## Fe2HfO5 (space group Cmcm)
DFT (r2SCAN) results
net spin moment: 0.0 μB per atom

## BaIrTe3 (space group P4/nmm)
DFT (r2SCAN) results
crystallographic density Dx: 7.23 g cm⁻³
E_hull (compound itself excluded from the hull): 331 meV/atom
E_coh per atom: 3.92 eV atom⁻¹
Fermi-level density of states: 0.63 per eV per atom

## ZrTaN3 (space group Pba2)
DFT (r2SCAN) results
cell volume per atom: 12 A^3/atom

## Be4SiO3N2 (space group I-4m2)
DFT (r2SCAN) results
ΔEf: -2.3 eV atom⁻¹

## HfMn2P2 (space group P-3m1)
a learned potential, on a structure that the potential relaxed and DFT didn't results
MLIP-relaxed volume (no DFT relaxation): 14.94 A^3/atom
E_f (MLIP energy and geometry, not DFT-relaxed): -0.789 eV atom⁻¹
ΔE_MLIP vs. competing phases (MLIP-relaxed, not DFT-relaxed): 111 meV/atom

## Ni7O8 (space group P-3m1)
r2SCAN+U results
net spin moment: 0.0 μB per atom

## AuCrF3 (space group P4mm)
r2SCAN+U results
crystallographic density Dx: 6.91 g cm⁻³
E_hull (compound itself excluded from the hull): 72 meV/atom
Fermi-level density of states: 0.06 per eV per atom

## Na2CoAlO4 (space group P2/c)
hybrid DFT (HSE06) results
computed electronic band gap: 4.6 eV

## Tc4Os3Al (space group P-1)
DFT (r2SCAN) results
net spin moment: 0.0 μB per atom

## Si2Se3 (space group R-3)
r2SCAN+rVV10 results
ΔEf: -0.4 eV atom⁻¹

## Bi2NiO5 (space group P21/c)
r2SCAN+U+rVV10 results
remark: the magnetic order is undecided
maximum on-site magnetic moment: 1.67 Bohr magnetons
μ_0M_s: 0.21 T
energy change from FM to the most stable non-FM ordering: 0.0 meV per magnetic atom

## ordered Zr0.5Ti0.5Mn2 (space group R3m), (0001) facet
DFT (r2SCAN) results
E_surf: 2.0 J m-2